Computed values

Crystal  Space group  Case  Method  Remark  Result
reaction Mo((CH3)3CN)2(N(CH3)2)2* → Mo((CH3)3CN)2(CH3NCH2)(N(CH3)2)* + H* on Mo(321) precovered with 3.0 N(CH3)2 per nm²  -  1.67 nm² cell  RPBE//rev-vdW-DF2  it binds differently on the clean surface; the clean surface's value is doubtful; further bonds break past the saddle  energy of the transition state less that on the clean surface, both relative to the gas 7.35 eV
iPrOH adsorbed on bare Si0.5Ge0.5(100), with buckled dimers (p(2×2))  -  coverage 0.82 per nm², intact  rev-vdW-DF2//r2SCAN+rVV10  the same calculation in r2SCAN+rVV10 missed its lab check; one random arrangement of the alloy  adsorption energy (negative if bound) -1.13 eV
CaO:Sr (rock salt, 8 Sr_Ca in 16 f.u.)  -  one quasi-random cell, stress-free, space group P1, pseudocubic axes a ≤ b ≤ c, single domain at 0 K and fixed strain  PBEsol  the same calculation in r2SCAN+rVV10 missed its lab check  mean static permittivity 22.2; static permittivity along a 23.0; static permittivity along b 21.8; static permittivity along c 21.9
clean Ru(0001)  -  one impact of a neutral 75 eV Ar atom, incident along the normal, on a line that passes 0.77 Å from Ru at the top and 1.30 Å from Ru 2.0 Å below the top, slab at 0 K  r2SCAN molecular dynamics  one trajectory, not a mean  kinetic energy of the atoms that stay (at the run's end, after 573 fs) 8.80 eV; gain in potential energy (at the run's end, after 573 fs) 19.19 eV; energy carried off by the damping that stands for the surrounding solid (at the run's end, after 573 fs) 31.66 eV
amorphous In-Ga oxide (In:Ga = 2:1)  -  O atom (bonded to 1 In and 2 Ga; 2.67 Å from the defect) at interstitial H (charge -1; as a hydroxyl; nearest metals In at 2.4 Å, In at 2.5 Å, In at 2.5 Å, In at 2.6 Å and Ga at 3.0 Å)  LAK on r2SCAN geometries  such values missed their lab check; a learned potential made the glass; metals trap two of the electrons, and in HSE06 such forms are almost never as stable as charge +1; includes a lasting rearrangement of the glass  quadrupole coupling C_Q of ¹⁷O 5.42 MHz
monoclinic zirconium(IV) oxide  P2$_{1}$/c  substitutional Sn impurity at the Zr site, charge -1, spin 1/2, about C1 symmetry, nucleus: O with 3 Zr at 2.11 to 2.23 Å and 1 Sn at 2.37 Å, 2.37 Å from the atom with the most spin  HSE06  this charge is never the stable one  principal ¹⁷O hyperfine value (smallest in size) -49.6 MHz; principal ¹⁷O hyperfine value (middle in size) -49.8 MHz; principal ¹⁷O hyperfine value (largest in size) -64.9 MHz; core-polarization part of the isotropic ¹⁷O hyperfine coupling 3.11 MHz
amorphous-phase Al$_{2}$SiO$_{5}$  -  reaction Si-O + H2 → Si-H + H-O of one molecule with one Si-O bond, at one 1.64 Å bond picked as typical, with the attacked Si bonded to 4 O, and the leaving O to 1 Si and 2 Al at angles of 128° and 132° to the bond  rev-vdW-DF2 on r2SCAN+rVV10 geometries  the same calculation in r2SCAN+rVV10 missed its lab check on reaction energies; a learned potential made the glass; other bonds change too; the search is unsure in glasses with a metal  reaction energy (from the free gas and the empty glass, negative if favourable) 1.43 eV
amorphous Ga-Zn mixed oxide with a molar Ga-to-Zn ratio of 1:2  -  O atom (bonded to 2 Ga and 2 Zn; 3.08 Å from the defect) at an O vacancy holding one H (charge +1; as H on metal; the missing O was bonded to 4 Zn; nearest metals Zn at 1.7 Å, Zn at 1.9 Å, Zn at 2.1 Å, Zn at 2.4 Å and Zn at 3.4 Å)  r²SCAN  such values missed their lab check; a learned potential made the glass  quadrupole coupling C_Q of ¹⁷O 2.07 MHz; field-gradient asymmetry η 0.85
β-Ga2O3  C2/m  Pt on Ga's site, charge 0, spin 1/2, on the Ga site with 6 O at a mean 2.00 Å, about C1 symmetry, nucleus: Ga with 6 O at 1.89 to 2.11 Å, 3.1 Å from the atom with the most spin  r2SCAN on HSE06 geometries  -  quadrupole coupling eQVzz/h of ⁶⁹Ga -10.8 MHz; net spin on the atom (in its Voronoi cell) 0.000 electrons
clean NiAl(110) surface  -  ordered monolayer of the carboxylic acid C7H5F9O2 (R-COOH → RCOO* + ½ H2, R = 1H,1H,2H,2H-perfluorohexyl), 2.47 molecules per nm², 2 per cell  rev-vdW-DF2  -  number of gauche bonds in the tails 0 per cell; mean number of bonds to the surface 2 per molecule; mean bond length from the molecule's O to the surface's Al 1.90 Å
TiO$_{2}$ in the rutile structure with Ti partially replaced by Y and P (1 and 1, respectively, in 16 formula units)  -  lowest arrangement found, stress-free, space group P1, the ideal rutile cell's axes a ≤ b  PBEsol on r2SCAN+rVV10 geometries  not checked against measurements; the rutile cell can't hold a distortion that may lower it  mean Born effective charge of Ti along a 5.62 e; mean Born effective charge of Ti along b 5.71 e; mean Born effective charge of Ti along c 7.05 e; mean Born effective charge of Y along a 4.16 e; mean Born effective charge of Y along b 4.16 e; mean Born effective charge of Y along c 4.62 e
the reaction Ni(CH2CHCH2)(Cp)* → Ni(CH2CHCH2)* + (Cp)* on Ni-terminated δ-Ni2Si(100) (axes b < a < c) precovered with 5.7 CH3 per nm²  -  1.05 nm² cell  harmonic transition-state theory on optB88-vdW//rev-vdW-DF2  the same calculation in rev-vdW-DF2 missed its lab check on clean surfaces' barriers; the layer rearranges into a higher form than its reference, and a lower one may exist; any barrier to entering the layer is left out; no saddle, and the path may rise further; may be too fast, as any rise to the separated fragments isn't counted  log10 of the reaction probability per collision from the gas (300 °C, if the layer doesn't block it) -3.6
hexagonal La2O3  P-3m1  N on O's site next to N on O's site, charge +3, spin 1/2, on the O site with 4 La at a mean 2.39 Å and the O site with 4 La at a mean 2.39 Å, about Ci symmetry, nucleus: La with 6 O at 2.35 to 3.04 Å and 2 N at 2.58 to 2.61 Å, 2.58 Å from the atom with the most spin, mean of 2 alike  PBEsol on HSE06 geometries  -  net spin on the atom (in its Voronoi cell) 0.050 electrons
a-SiO$_{2}$ carrying 1.4 free OH nm⁻²  -  top Si atom (originally bonded to 4 O) carrying 4 tfac (the surface has 4 H on its O atoms; tfac = trifluoroacetylacetonate), 1.45 nm² cell  r2SCAN+rVV10  a state may be metastable; another Si also takes a fifth neighbour, which the equation doesn't show; crowded by its periodic images; one patch of a glass that a learned potential made; the site is in a strained three-membered ring; the surface is metastable, as it has a lower form  outward displacement of the Si atom 2.74 Å
θ-Al2O3  C2/m  N on O's site next to a vacancy of Al, charge -1, spin 1/2, on the Al site with 4 O at a mean 1.77 Å and the O site with 3 Al at a mean 1.79 Å, about C1 symmetry, nucleus: O with 4 Al at 1.78 to 2.03 Å, 2.89 Å from the atom with the most spin  PBEsol on HSE06 geometries  this charge is never the stable one  isotropic ¹⁷O hyperfine coupling a -4.33 MHz; axial ¹⁷O hyperfine coupling b (A∥ = a + 2b) -1.86 MHz; quadrupole coupling eQVzz/h of ¹⁷O -1.04 MHz; net spin on the atom (in its Voronoi cell) 0.011 electrons
(-111) surface of monoclinic HfO$_{2}$, hydroxylated with 2.3 terminal and 2.3 bridging OH per nm²  -  reaction O-H* + SiBr4 → O-SiBr3* + HBr (first ligand exchange), 1.31 nm² cell  rev-vdW-DF2//r2SCAN+rVV10  not checked against measurements  adsorption energy before reaction (negative if bound) -1.35 eV; reaction energy (from the separated reactants to the separated products, at the best site found) -1.11 eV; reaction energy (from the separated reactants to the adsorbed products, before desorption) -0.71 eV
layered hexagonal (held flat) AlN with Mg on 16.7% of the cation sites and Sn on 16.7% of the cation sites  -  stress-free, one quasi-random Al32Mg8Sn8N48 cell  PBEsol  not checked against measurements  lattice constant a 3.407 Å; lattice constant c 4.332 Å
cubic aluminium arsenide  F-43m  As PKA, bonded to 4 Al, 144-atom cell at 0 K, kicked along [0.75 0.4 1], 54° from pointing at a bonded neighbour, on a line that passes 1.4 Å from the As atom 3.8 Å ahead, one trajectory after a recoil of 17.2 eV  r2SCAN molecular dynamics  -  potential energy over the perfect crystal's (at 6.4 fs) 0.76 eV; potential energy over the perfect crystal's (at 8.13 fs) 1.13 eV; potential energy over the perfect crystal's (at 13.45 fs) 2.32 eV; potential energy over the perfect crystal's (at 19.02 fs) 3.30 eV; potential energy over the perfect crystal's (at 26.86 fs) 4.72 eV; potential energy over the perfect crystal's (at 40.01 fs) 8.36 eV
interstitial O near the interface of HfO2/SiO2 on Si(110)  -  1.1 Å into the amorphous SiO2 from interface 1, the upper (110) face of Si against SiO2, bonded to 2 Si at charge 0, bonded to 2 Si at charge -2  HISS  one site in one model; a metastable level in HSE06; its rebonding leaves an atom further out short of a bond; the same calculation in HSE06 missed its lab check  transition level above valence band of Si (-1/-2) 0.87 eV
amorphous InGaZnO$_{4}$ with 6.9 OH groups/nm²  -  surface O atom (bonded to Zn and Ga, and to Ta of the adsorbate; 0.5 Å below the adsorbate-free surface's top heavy atom) beside the adsorbed product of the step O-H* + O-Ta(NMe2)4* → (O)2Ta(NMe2)3* + HNMe2 (earlier: Ta(NMe2)5 binds at O-H and loses NMe2 as HNMe2), coverage 0.86 per nm²  HSE06 ΔSCF on r2SCAN+rVV10 geometries  its lab check passed, but had no case like this; one small patch, and a learned potential made the glass; the surface is metastable, as it has a lower form; the product may have lower forms  core-level O 1s binding energy (from the vacuum level of the adsorbate-free surface, calibrated to one measured line) 535.70 eV; core-level O 1s binding-energy shift (relative to the substrate's own line) 1.17 eV
bilayer of GaSe-type GaInSe2 (Se-In-Ga-Se from the bottom) on GaSe-type GaInSe2 (Se-Ga-In-Se from the bottom) in AbbA CbbC stacking  -  sites lettered from the bottom, anions in capitals  HSE06-D3(BJ) on r2SCAN+rVV10 geometries  not checked against measurements; sensitive to the layer spacing, which this method didn't relax  energy relative to AbbA BaaB stacking -1.58 meV per unit cell
wurtzite gallium mononitride  -  substitutional Ca impurity at the Ga site neighboring a substitutional In impurity at the Ga site, charge +1, spin 1, about Cs symmetry, nucleus: N with 4 Ga at 1.93 to 1.95 Å, 2.89 Å from the atom with the most spin, mean of 2 alike  r2SCAN on HSE06 geometries  in a test radical the isotropic part was over 25% off the all-electron value  isotropic ¹⁴N hyperfine coupling a 2.12 MHz; axial ¹⁴N hyperfine coupling b (A∥ = a + 2b) 1.79 MHz
a shorted capacitor of wurtzite Ga0.67Sc0.33N (0001) between C-ended TiC(111) electrodes  -  8 cation planes thick, ordered alloy with zigzag chains of the rarer cation, rock-salt TiC strained to fit the film, single domain, at the interface that the polarization points away from  r2SCAN+rVV10  not checked against measurements; the electrode is strained by up to 6.3%; an electrode reconstructed; an interface reacted  areal density of contacts from the film's N to the electrode's Ti 10.6 per nm²; shortest length of contacts from the film's N to the electrode's Ti 2.02 Å; mean length of contacts from the film's N to the electrode's Ti 2.05 Å; areal density of contacts from the film's Sc to the electrode's C 10.6 per nm²; shortest length of contacts from the film's Sc to the electrode's C 2.29 Å; mean length of contacts from the film's Sc to the electrode's C 2.43 Å
germanium dangling bond back-bonded to three O atoms with an F atom added, near the interface of GeO$_{2}$ on germanium(001)  -  3.6 Å into the amorphous GeO2 from interface 2  HSE06  one site in one model; a nearby site is lower; a lower state of another sort isn't counted; the site was built around H, so may be tight; a lower structure may be missing; not checked against measurements  passivation reaction energy (negative if exothermic) exchanging atoms with F2 molecules (Fermi level at mid-gap of Ge) -4.36 eV; passivation reaction energy (negative if exothermic) from HF, releasing 1/2 H2 (Fermi level at mid-gap of Ge) -1.46 eV
O vacancy in the vicinity of the a-InGaZnO$_{4}$/a-SiO$_{2}$ interface  -  0.8 Å into the amorphous InGaZnO4 from interface 1  HSE06  one site in one model; one charge is only metastable; includes a wider rearrangement of the stack; an unsure charge correction; a lower structure may be missing; this method missed its lab check  transition level above valence band of amorphous InGaZnO4 (+2/+1) 3.86 eV
amorphous In-Zn mixed oxide with a molar In-to-Zn ratio of 1:1  -  O atom (bonded to 1 In and 3 Zn; to 1 In and 2 Zn without the defect; 3.95 Å from the defect) at an O vacancy (charge +2; the missing O was bonded to 1 In and 2 Zn; nearest metals Zn at 2.1 Å, Zn at 2.1 Å, In at 2.5 Å, In at 3.4 Å and Zn at 3.5 Å)  LAK on r2SCAN geometries  such values missed their lab check; a learned potential made the glass  quadrupole coupling C_Q of ¹⁷O 2.03 MHz
fully strained Al$_{0.25}$Ga$_{0.75}$N epilayer on GaN(0001)  -  N atom (bonded to 4 Ga at 1.91 to 1.97 Å; 2.4 Å from the defect's centre; 0.9 Å into the Al0.25Ga0.75N from the interface at the Ga face (0001) of GaN) at interstitial H (charge -1; 2.3 Å into the Al0.25Ga0.75N from the interface at the Ga face (0001) of GaN) in a stack  r2SCAN ΔSCF on HSE06 geometries  atoms' shifts narrowly missed their lab check; one small model of the interface; the alloy is an ordered stand-in  core-level N 1s binding-energy shift (relative to the same atom without the defect) -0.73 eV
amorphous MgAl2O4  -  one Ne atom, at one cell's lowest site, centred 2.46 Å from the nearest atom of the undisturbed glass, closest contact Ne to Al 2.51 Å, at rest  r2SCAN+rVV10  a learned potential made the glass  Bader charge of Ne -0.06 e; largest displacement of an atom of the glass 0.09 Å; strain energy of the glass 0.05 eV
oxidation of the Si-Si bond in the silicon cluster model Si(SiH$_{3}$)(OH)$_{2}$-SiH$_{3}$ by H$_{2}$O$_{2}$ in aqueous solution  -  2 further explicit waters, etchant at 1 mol/L, multistep oxidation  ωB97M-V/SMD//B3LYP-D4  this method missed its lab check  Gibbs energy barrier at 25 °C (largest rise from the reactants or any minimum reached first) 84.6 kJ/mol; log10 of the Eyring rate per bond in s⁻¹ (25 °C, 1 mol/L of etchant) -2.0; log10 of the second-order Eyring rate constant per bond in L mol⁻¹ s⁻¹ (25 °C, dilute limit) -2.0
cubic trimolybdenum silicide  Pm-3n  Cr3Si-type structure, in tension along [111], other stresses relaxed  r²SCAN  -  transverse strain (perpendicular to the load and to [1-10], at 1% tensile strain) -0.3 %; transverse strain (perpendicular to the load and to [1-10], at 2.5% tensile strain) -0.7 %; transverse strain (perpendicular to the load and to [1-10], at 5% tensile strain) -1.4 %; transverse strain (perpendicular to the load and to [1-10], at 7.5% tensile strain) -2.1 %; transverse strain (perpendicular to the load and to [1-10], at 10% tensile strain) -2.7 %; transverse strain (perpendicular to the load and to [1-10], at 12.5% tensile strain) -3.3 %
bilayer of GaSe-type Ga2SSe (S-Ga-Ga-Se from the bottom) on PtSe2 in AbC BaaB stacking  -  sites lettered from the bottom, anions in capitals, strained to a common lattice  rev-vdW-DF2 with spin-orbit coupling  not checked against measurements  valence band maximum relative to the vacuum above (at 0.21 of the way from Γ to K) -5.307 eV; share of the valence band maximum on layer 1 from the bottom 83 %; share of the valence band maximum on layer 2 from the bottom 17 %; conduction band minimum relative to the vacuum above (at 0.48 of the way from Γ to M) -4.196 eV; share of the conduction band minimum on layer 1 from the bottom 94 %; share of the conduction band minimum on layer 2 from the bottom 6 %
Hf-doped MgZnO$_{2}$ (Pmc2₁) with 3.12% of the Mg sites replaced by Hf (6.6×10²⁰ cm⁻³)  -  ordered alloy, periodic array of neutral dopants, at the undoped r2SCAN lattice, no spin-orbit coupling  LAK on r2SCAN geometries  not checked against measurements; the Fermi level is uncertain  Fermi level above the conduction band edge 1.083 eV